TiPdSi (F-43m), (110) surface, 10.3 Å film by GGA-PBEsol → electron affinity 4.06 eV
orthorhombic Al2AsGaP2 (Imm2), neutral Ga-on-As antisite, cell size N_atoms = 30 by GGA-PBEsol → mean outward shift of the defect site's first shell of neighbours 0.020 Å, largest shift of a host atom 0.126 Å
Pb5S4Se (R-3m), (11-20) surface, 8.4 Å film by GGA-PBEsol → ionization energy 4.62 eV
triclinic ordered Ge0.5Si0.5SSe (P1), Br substitutional on Se, sublattice concentration 1/12 by GGA-PBE → lattice constant a 5.743 Å, lattice constant b 6.112 Å, lattice constant c 6.185 Å, mean distance from the doped site to its 2 nearest neighbours 2.631 Å, change in volume per atom 2.411 %
trigonal ordered Mg0.5Cd0.25Zn0.25Te (P3m1), Al substitutional on Cd, sublattice concentration 1/4 by WC (remark: doubtful: the moment doesn't fit the electron count, so bands are partly filled on this k-mesh) → net spin moment of the cell 0.506 μB, largest spin moment on one atom 0.130 μB
monoclinic ordered Ge1.5Si1.5N4 (C2), neutral missing Si atom (site 1 of 2), cell size N_atoms = 28 by GGA-PBEsol → net spin moment of the cell 4.001 μB
rhombohedral ordered Cd0.6Hg0.4S0.8Se0.2 (R3m), In substitutional on Hg (next to 4 S), 25% In doping by GGA-PBE → lattice constant a 4.280 Å, mean distance from the doped site to its 4 nearest neighbours 2.618 Å, change in volume per atom 1.459 %
rhombohedral yttrium monoaluminate(11-20) (R-3c), 7.9 Å thick film by GGA-PBE → ionization energy 6.48 eV